| compound | symmetry | system | method | remark | result |
|---|---|---|---|---|---|
| reaction PtO(Cp)* → PtO* + (Cp)* on Pt(111) | - | - | optB88-vdW//rev-vdW-DF2 | the same calculation in rev-vdW-DF2 missed its lab check; an adsorbate's ring lies on the surface, and has nearly left its metal | activation energy from the adsorbed reactant 0.69 eV |
| fluorinated monoclinic HfO2(-111) surface at a F coverage of 18.3 nm⁻² | - | etch step HBr(g) → Br (on 1 Hf) + H (on 1 O), with the surface's Hf-F and Hf-F formed, and O-Hf and Hf-F parted (HBr splitting its H-Br bond, starting over Hf and O), periodic surface cell, 1.31 nm² in area | ωB97M-V//r2SCAN+rVV10 | not checked against measurements; a higher saddle may lie on the way; the saddle covers only a later part of the step; the saddle covers only part of the step; the surface is metastable, as it has a lower form | reverse reaction barrier 0.14 eV |
| C | Fd-3m | Li on C's site, charge +1, spin 1, about C3v symmetry, nucleus: C with 3 C at 1.51 Å and 1 Li at 2.24 Å, 2.78 Å from the atom with the most spin | DD-PBE0 on HSE06 geometries | may be spin-contaminated | ¹³C Fermi contact term a -28.6 MHz; anisotropic ¹³C HFC A_aniso (A∥ = A_iso + 2A_aniso) -14.8 MHz; ∫(ρ↑ − ρ↓) dV over the atom's Voronoi cell -0.274 electrons |
| aqueous-phase reaction between Br2 and GeH2(SiH3)2 forming SiH3Br and GeH2Br(SiH3) | - | non-ionized species at 1 mol·L⁻¹ in pure water, solvent not modeled explicitly | r2SCAN-D4/SMD//B3LYP-D4 | checked against only a few measurements | Gibbs free energy of reaction at 25 °C -250.1 kJ mol⁻¹ |
| β-Si3N4(0001) with 6.0 NH2 and 6.0 NH per nm² | - | reaction N-H* + InCl3 → N-InCl2* + HCl (first ligand exchange), 1.50 nm² cell | HSE06-D3(BJ)//r2SCAN+rVV10 | - | calculated thin-slab band gap including surface states before the reaction 4.14 eV; ε_HOMO of the starting slab relative to the vacuum level -4.86 eV; pre-reaction slab LUMO (vs. vacuum) -0.72 eV; calculated E_gap (thin slab, incl. surface states, after reaction, any gas product removed) 4.39 eV; E_HOMO − E_vac of the slab after the reaction step with any gaseous product removed -6.19 eV; lowest unoccupied orbital energy of the slab on the vacuum scale after the step, once any gaseous product has left -1.81 eV |
| gas-phase conversion of RuF5 to RuBrF4 via protonolysis by HBr with release of HF | - | - | CCSD(T)//ωB97X-D3(BJ) | the same calculation in ωB97M-V missed its lab check on activation energies; its basis overbinds saddles with such heavy atoms, so the barrier is probably too low | ΔH_act at 298 K (quartet PES, separated reactants as zero) -62.5 kJ mol⁻¹ |
| bare tetragonal W2N(001), of the β-Mo2N type | - | ordered monolayer of the thiol C18H38S (R-SH → RS* + ½ H2, R = octadecyl), 5.46 molecules per nm², 1 per cell | rev-vdW-DF2 | this kind of calculation missed its lab check | molecular layer thickness, taken as the vertical distance from the uncoated surface's top atom to the layer's top atom, H not counted 23.0 angstrom |
| ordered Hf0.5Zr0.5O2 | Pc | N_O–Y_Hf center, ferroelectric orthorhombic phase with alternating (001) planes of Hf and Zr, q = 0, at the O site neighboring 2 Zr at 2.04–2.16 Å and 1 Hf at 2.13 Å | r²SCAN | - | Bader atomic charge at a single O site (distance to defect centre: 4.2 Å) -1.34 e; Bader atomic charge at a single O site (distance to defect centre: 5.6 Å) -1.32 e |
| MoP | P-6m2 | palladium diffusion via vacancies, substitutional on the P site, paired with V_P | PBEsol on r2SCAN geometries | not checked against measurements | solute–vacancy binding energy (positive = attractive) 0.03 eV |
| amorphous indium gallium zinc oxide with an atomic ratio of In:Ga:Zn = 3:1:1 | - | O atom (bonded to 1 In, 1 Ga and 1 Zn; 3.90 Å from the defect) at interstitial H (charge -1; as a hydroxyl; nearest metals Zn at 2.5 Å, Ga at 2.7 Å, In at 2.7 Å, Zn at 2.7 Å and In at 2.9 Å) | r²SCAN | not checked against measurements; a learned potential made the glass; it may ionize in a larger cell; metals trap two of the electrons, and in HSE06 such forms are almost never as stable as charge +1; without the cell's charged background, about 0.2 eV higher per unit of positive charge; with the core hole its sign may differ | O 1s BE shift (initial state only) vs. mean O BE of the defect-free film 0.01 eV; initial-state chemical shift of the O 1s XPS binding energy from the same atom's defect-free value 0.12 eV |
| hydroxylated hexagonal La2O3(0001), with 10.0 OH per nm² | - | band of the bend of OH bonded to Hf and two La (the 3rd highest in wavenumber of 3 such; one mode per cell) at the reacting site after the step O-H* + HfCl4 → O-HfCl3* + HCl, 1.2 nm² cell | r2SCAN+rVV10 | not checked against measurements; one of several forms of this termination; the product may have lower forms | IR intensity per cell from the dynamic dipole normal to the surface 31 km/mol |
| a Si dangling bond (backed by two Si and one O) near the interface of HfO2/SiO2 on Si(001) (model 2) | - | 0.5 Å into the Si from interface 1, the upper (001) face of Si against SiO2, total charge -1, reaction: Si-H + H in a bond of the channel → bare Si + H2 | r²SCAN | one path at one site in one model; the bonds that change differ from those named; an end point may not be fully relaxed; the products have a lower arrangement; the same calculation in HSE06 missed its lab check | Ea,rev 0.96 eV |
| amorphous indium gallium zinc oxide with an atomic ratio of In:Ga:Zn = 2:1:3 | - | O atom (neighbours Zn at 2.01 Å (which has 4 O), Zn at 2.04 Å (5 O), In at 2.12 Å (5 O), In at 2.15 Å (5 O); 2.12 Å from the defect) at an O vacancy (charge +2; the missing O was bonded to 1 In, 1 Ga and 2 Zn; nearest metals Zn at 1.8 Å, In at 2.1 Å, Zn at 2.5 Å, Ga at 2.7 Å and Zn at 3.1 Å), broadening = 1 eV, energy calibrated to expt. ZnO peak | r2SCAN with a full core hole | such values missed their lab check; a learned potential made the glass; includes a lasting rearrangement of the glass | oxygen K-edge XAS onset (0.25 Mb cross-section threshold) 531.26 eV; E_centroid (O K-edge XAS, 528–548 eV) 538.77 eV; O K-edge XAS peak position (1st of 5 peaks) 532.4 eV; O K-edge absorption peak energy (2nd of 5 peaks) 534.3 eV; O K-edge photoabsorption peak location (no. 3 of 5) 538.3 eV; photon energy of the 4th of 5 absorption maxima at the oxygen K edge 543.5 eV |
| 2×1 reconstructed (100) face of silicon with one OH and one hydrogen per dimer in a same-side arrangement along the row, after 3.4 OH groups per square nanometer are swapped for fluorine | - | recoil ejection of SiF from the surface, COM kick to SiF along the outward normal, E_recoil = 8.666 eV, 3 Si-Si bonds to slab, group's Si at depth 1.51 Å from topmost atom, A_cell = 1.18 nm², T = 0 K, one run | r2SCAN molecular dynamics | - | spin magnetic moment within the atom-centered spheres of the SiF at 8.8 fs into the trajectory 0.00 μB; spin magnetic moment within the atom-centered spheres of the SiF at 19.3 fs into the trajectory 0.00 μB; spin magnetic moment within the atom-centered spheres of the SiF at 29.8 fs into the trajectory 0.00 μB; spin magnetic moment within the atom-centered spheres of the SiF at 44.8 fs into the trajectory 0.00 μB; spin magnetic moment within the atom-centered spheres of the SiF at 61.3 fs into the trajectory 0.00 μB; spin magnetic moment within the atom-centered spheres of the SiF at 79.3 fs into the trajectory 0.00 μB |
| oxidation of the Ge–Si bond in the SiGe cluster model GeH2F-SiH3 by H2O2 in aqueous solution | - | with 3 extra water molecules treated explicitly, 1 mol L⁻¹ etchant, oxidation via a multistep mechanism | r2SCAN-D4/SMD//B3LYP-D4 | this method missed its lab check; the change with temperature is unreliable; another saddle is lower in this method; ωB97M-V's barriers for Ge and SiGe are far above those from measured etch rates | lg(k/s⁻¹) per bond from Eyring theory at 80 °C and c(etchant) = 1 mol/L 0.2 |
| an extra Ni atom in amorphous SiO2 of low density | - | mean over cells' lowest sites | HSE06 on r2SCAN geometries | not checked against measurements; the glass is a bond-switching model | charge-state transition level (2+/+) referenced to the VBM 2.07 eV; charge-state transition level (+/0) referenced to the VBM 5.14 eV; charge-state transition level (0/−) referenced to the VBM 5.80 eV |
| amorphous Ga-Zn-O with Ga:Zn = 5:1 | - | Ga atom (bonded to 5 O; 3.74 Å from the defect) at interstitial H (charge +1; as a hydroxyl; nearest metals Ga at 2.5 Å, Ga at 2.5 Å, Ga at 2.8 Å, Zn at 3.1 Å and Zn at 3.3 Å) | r²SCAN | not checked against measurements; a learned potential made the glass; without the cell's charged background, about 0.2 eV higher per unit of positive charge; with the core hole its sign may differ | Ga 1s BE shift (initial state only) vs. mean Ga BE of the defect-free film 0.47 eV; initial-state chemical shift of the Ga 1s XPS binding energy from the same atom's defect-free value 0.09 eV |
| (001)Ge/GeO2 structure | - | added F atom (bonded to 1 Ge at 1.73 Å; 0.7 Å into the amorphous GeO2 from the interface) at a Ge dangling bond (backed by two Ge and one O) with added F (charge 0; 0.1 Å into the Ge from the interface) in a stack | PBEsol ΔSCF on HSE06 geometries | atoms' shifts narrowly missed their lab check; one small model of the interface | F 1s BE (vs. Ge VBM, calibrated to one measured peak) 684.31 eV |
| Mg-substituted polar orthorhombic ZrO2 with Mg on 3.12% of cation sites, having compensating vacancies on 1.56% and uncompensated vacancies on 1.56% of its O sites | - | zero external stress, one special quasi-random Zr31MgO62 cell, domain-wall-free switching with interchange of the spacer and polar layers | LDA | not checked against measurements | energy barrier for polarization reversal 38.1 meV per formula unit; E_reversed − E_initial (dopants fixed in place) 21.3 meV per formula unit; c-axis spontaneous polarization, half the polarization change on switching 55.6 μC cm⁻² |
| (0001) face of wurtzite-structure ZnO after hydroxylation, carrying 5.6 OH bridges per nm² | - | surface Zn atom (bonded to 4 O; 1.3 Å below the adsorbate-free surface's top heavy atom) beside the adsorbed product of the step O-H* + GaCl3 → O-GaCl2* + HCl, adsorbed at an areal density of 0.92/nm² | HSE06 ΔSCF on r2SCAN+rVV10 geometries | its lab check passed, but had no case like this; the slab has an unscreened polarization field; the slab's own field lowers the top's lines by roughly 0.2 eV against the substrate's; the product may have lower forms | ΔBE(Zn 2p3/2) vs. the substrate peak 0.78 eV |
| acetylacetone (enol) adsorbed on InP(100)-(2×2), ending in P dimers with one H each | - | undissociated, 0.72 molecules/nm² | r2SCAN+rVV10 | not checked against measurements | ΔE_ads (negative means binding) -0.83 eV |
| amorphous In-Ga-O with In:Ga = 3:1 | - | O atom (bonded to 2 In and 1 Ga; 3.42 Å from the defect) at interstitial H (charge +1; as a hydroxyl; nearest metals In at 2.5 Å, In at 2.7 Å, In at 2.9 Å, In at 3.0 Å and In at 3.1 Å) | LAK on r2SCAN geometries | such values missed their lab check; a learned potential made the glass | ¹⁷O C_Q 3.94 MHz |
| W(110) whose terrace holds 0.9 Cl atoms per nm² | - | etch step *WO2Cl + *Cl → WO2Cl2(g) (the W is an adatom, and takes Cl from the terrace), periodic surface cell, 1.13 nm² in area | RPBE//r2SCAN+rVV10 | not checked against measurements; a higher saddle may lie on the way | kinetic barrier 1.09 eV |
| Sb substituting for one Mo atom at a depth of 0.7 Å in Mo(111) | - | optimized geometry has Sb off its nominal site | BEEF-vdW on rescaled rev-vdW-DF2 geometries | the same calculation in rev-vdW-DF2 missed its lab check on pure metals | substitution energy E_sub with SbH3 gas minus 3/2 H2 as the Sb reservoir and solid Mo as the Mo reservoir -2.00 eV; energy of the impurity at this site relative to the same kind of site 5.2 Å deep (negative means more stable here) -1.77 eV |